Computed values

| Compound | System | Functional | Remark | Gibbs free energy of the product complex relative to the separated reactants at 25 °C [kJ/mol] |
|---|---|---|---|---|
| Si(OH)$_3$-NH$_2$ + H2O reaction in aqueous solution (Si–N cleavage, silicon nitride cluster model) | associative pathway in pure water, 6 extra explicit H2O | r2SCAN-D4/SMD//B3LYP-D4 | this method missed its lab check | -50.1 |
| the aqueous cleavage of the Si-N bond of Si(NHSiH3)2(OH)-NHSiH3 (a cluster model of silicon nitride) by NH2O⁻ | 3 further explicit waters, etchant at 1 mol/L, associative path | LC-ωPBE-D3(BJ)/SMD//B3LYP-D4 | this method missed its lab check | -15.7 |
| cleavage of the Al-O bond in Al(OH)$_2$(H$_2$O)-OSi(OH)$_3$ (a model cluster for Al silicate) by aqueous HCl | extra explicit H2O: 3, etchant: 1 mol/L, preassociated, pathway: metal binds incoming ligand first | DLPNO-CCSD(T)/CBS//B3LYP-D4 plus ωB97M-V/SMD solvation | this method missed its lab check; includes the metal's uptake of water; the metal may hold too few waters; forms with a further bridge, which can be much lower, were left out | -9.6 |
| Si–C bond cleavage in the SiC or SiCO cluster model SiF$_3$-CH(SiH$_3$)$_2$ by HF$_2$⁻ in aqueous solution | 3 extra explicit H2O, [etchant] = 1 M, associative pathway | PBE0-D3(BJ)/SMD//B3LYP-D4 | this method missed its lab check | -96.8 |
| Sn-N scission by HF$_2$⁻ at an oxidized Sn nitride surface (aqueous, cluster model Sn(OH)$_3$-NHSn(OH)$_3$) | plus 3 explicit H2O, etchant conc. 1 M, route beginning with attachment of the incoming group to the metal | r2SCAN-D4/SMD//B3LYP-D4 | this method missed its lab check; includes the metal's uptake of water; the metal may hold too few waters; forms with a further bridge, which can be much lower, were left out | -148.6 |
| aqueous cleavage of the Sb-O bond of Sb(OH)2-OSb(OH)2 (a cluster model of the native oxide of a III-V compound of Sb) by water | associative pathway in pure water, 3 extra explicit H2O | r2SCAN-D4/SMD//B3LYP-D4 | this method missed its lab check | 10.0 |
| Si nitride Si-N bond cleavage by H$_2$PO$_4$⁻ (Si(NHSiH$_3$)$_2$F-NHSiH$_3$ cluster, aqueous phase) | 3 extra explicit H2O, [etchant] = 1 M, associative pathway | LC-ωPBE-D3(BJ)/SMD//B3LYP-D4 | this method missed its lab check | -10.1 |
| wet-etch step in which aqueous HF$_2$⁻ breaks the Ga-O bond of the Ga$_2$O$_3$ cluster model GaF$_2$(H$_2$O)-OGa(OH)$_2$(H$_2$O) | plus 3 explicit H2O, etchant conc. 1 M, route beginning with attachment of the incoming group to the metal | ωB97M-V/C-PCM//B3LYP-D4 | this method missed its lab check; includes the metal's uptake of water; the metal may hold too few waters; forms with a further bridge, which can be much lower, were left out | -43.4 |
| aqueous cleavage of the Si-Si bond of Si(SiH3)(CH3)(OH)-SiH3 (a cluster model of silicon with carbon) by HF2⁻ | 3 extra explicit H2O, [etchant] = 1 M, associative pathway | ωB97M-V/SMD//B3LYP-D4 | this method missed its lab check | -104.5 |
| aqueous cleavage of the Si-O bond of SiF3-OAs(OH)2 (a cluster model of arsenic-doped oxide) by water | associative pathway in pure water, 3 extra explicit H2O | PBE0-D3(BJ)/SMD//B3LYP-D4 | this method missed its lab check | 3.2 |
| aqueous-phase Si–O bond scission in the SiO$_2$ cluster model Si(OH)$_2$F-OSi(OH)$_3$ by HF in the presence of acetic acid | explicit solvation by 3 extra waters, 1 molar etchant in preassociated form, associative channel | r2SCAN-D4/SMD//B3LYP-D4 | this method missed its lab check | -5.2 |
| Si(OH)$_2$-Si + HF$_2$⁻ reaction in water (Si–Si cleavage, (100)-like edge of the H-capped Si10 cage) | 3 extra explicit H2O, [etchant] = 1 M, associative pathway | r2SCAN-D4/SMD//B3LYP-D4 | this method missed its lab check | -81.1 |